Simulation summary

crystal	system	method	remark	result
near-interface oxygen vacancy in a-SiO2/a-InGaZnO4	1.2 Å from interface 2 in a-InGaZnO4, coordinated by 3 In	HISS	one site in one model; one charge is only metastable; the glass itself may hold the carrier; not converged with the cell's size; an unsure charge correction; the same calculation in HSE06 missed its lab check	(0/-2) charge transition level above the a-InGaZnO4 VBM 3.76 eV
O vacancy with added SH near the interface of amorphous Al2O3 on amorphous InGaZnO4	0.2 angstroms inside the InGaZnO4 (amorphous) from interface 1	r²SCAN	one site in one model; the glass itself may hold the carrier; the passivant doesn't stay bonded at the defect; the same calculation in HSE06 missed its lab check	(+3/+1) charge transition level above the a-InGaZnO4 VBM 1.10 eV
interstitial hydrogen near the interface between amorphous HfO2 and the underlying amorphous InGaZnO4	5.8 Å deep in the amorphous InGaZnO4 measured from interface #2, number of O bonds 1 for charge +1 e and 1 for charge -1 e	r²SCAN	one site in one model; one charge is only metastable; the H stays a proton, with its electrons on the stack's own atoms; the same calculation in HSE06 missed its lab check	(+1/-1) charge transition level above the a-InGaZnO4 VBM 2.56 eV